First-principles data

a-HfO2 with F coverage of 6.7 nm⁻², F atom (in ClF; bonded to Cl, and to Hf of the surface) of reacted ClF3 (split into ClF2 (on Hf) and F (on Hf)), adsorbate coverage of 0.84 per nm² by r2SCAN on r2SCAN+rVV10 geometries (remark: one small patch, and a learned potential made the glass; the surface is metastable, as it has a lower form; other products may be lower) -> Bader charge on F in the ground state -0.50 e
bare (0001) β-Si3N4, F atom (bonded to Si of the surface; F-surface Si 1.59 Å; one of 3 alike) of reacted SF6 (split into F2S (on N) and 4 × F (on Si)), adsorbate coverage of 0.67 per nm² by r2SCAN on r2SCAN+rVV10 geometries (remark: the surface is metastable, as it has a lower form; other products may be lower) -> Bader charge on F in the ground state -0.86 e, Bader charge on F in the core-hole state, including the charge of the hole -0.05 e, number of electrons gained by the adsorbate on core-hole formation from Bader analysis, which overestimates the charge transfer 0.16, range of initial-state F 1s core-level shifts among like atoms (max − min) 0.32 eV